DFT results

AgAlSiO4 (R3c) | r²SCAN shifted to the HSE06 gap | n_⊥c (λ = 589 nm): 1.51 | index of refraction along c at a wavelength of 589 nm: 1.53
C12H8F3N3O (#2) | r²SCAN+rVV10 shifted to the HSE06 gap | refractive index n at 22° from [010] (λ = 589 nm): 1.51 | real part of the refractive index at 589 nm with the electric field 17° off the a axis: 1.91 | refractive index n for 589 nm light polarised at 33° to the c axis: 2.09
BaZr(IO3)6 (#2) | r²SCAN shifted to the HSE06 gap | real part of the refractive index at 589 nm with the electric field 42° off the a axis: 1.97 | refractive index n at 35° from [010] (λ = 589 nm): 1.99 | refractive index n for 589 nm light polarised at 45° to the c axis: 2.05
CaHgO2 (#166) | r²SCAN shifted to the HSE06 gap | n_⊥c (λ = 589 nm): 1.93 | index of refraction along c at a wavelength of 589 nm: 2.30
Sr2AmSbO6 (P21/c) | r²SCAN shifted to the HSE06 gap | refractive index at 589 nm approximately along c*: 1.95 | real part of the refractive index at 589 nm with the electric field 9° off the a axis: 1.96 | refractive index along the b axis at 589 nm: 1.98
Ca3Ag2Br8 (#12) | r²SCAN+rVV10 shifted to the HSE06 gap | index of refraction for 589 nm light polarized perpendicular to the bc-plane: 1.86 | index of refraction along c at a wavelength of 589 nm: 1.90 | refractive index along the b axis at 589 nm: 1.91
ZnTiW(PO4)3 (#161) | r²SCAN+U shifted to the HSE06 gap | n_⊥c (λ = 589 nm): 1.87 | index of refraction along c at a wavelength of 589 nm: 1.65
K4TeO5 (I4) | r²SCAN shifted to the HSE06 gap | n_⊥c (λ = 589 nm): 1.73 | index of refraction along c at a wavelength of 589 nm: 1.64
Ac2FeRhO6 (#14) | r²SCAN+U shifted to the HSE06 gap | refractive index along the b axis at 589 nm: 2.52 | refractive index n for 589 nm light polarised at 15° to the c axis: 2.53 | real part of the refractive index at 589 nm with the electric field 21° off the a axis: 2.55
AcNiF6 (C2/m) | r²SCAN+U shifted to the HSE06 gap | refractive index along the b axis at 589 nm: 1.68 | index of refraction along c at a wavelength of 589 nm: 1.71 | index of refraction for 589 nm light polarized perpendicular to the bc-plane: 1.79
Na3LaTi2Nb2O12 (C2) | r²SCAN shifted to the HSE06 gap | real part of the refractive index at 589 nm with the electric field 10° off the a axis: 2.23 | refractive index along the b axis at 589 nm: 2.24 | refractive index n for 589 nm light polarised at 10° to the c axis: 2.26
S (#9) | r²SCAN+rVV10 shifted to the HSE06 gap | refractive index along the b axis at 589 nm: 2.09 | real part of the refractive index at 589 nm with the electric field 5° off the a axis: 2.22 | refractive index at 589 nm approximately along c*: 2.50; vs lab value: S (orthorhombic, Fddd): refractive index 2.04 (at 589 nm, anisotropic crystal)